Computed values

crystal, symmetry, case, functional, result
Zr5Sb3O, P63/mcm, -, r²SCAN, G-modulus 56 GPa; E 147 GPa
Zr3Ta3N, Fd-3m, N interstitial, r²SCAN, interstitial nitrogen binding energy 3.07 eV; partial atomic volume of a single added N atom 3.0 Å^3; change in total cell magnetisation on addition of one nitrogen atom 0.00 μ_B